When a neutral O atom on As's site in clean (110) face of GaAs (cell cross-section 1.35 nm² parallel to the surface) is calculated with r2SCAN+rVV10, the O Bader charge, sixth atomic layer is -1.29 e.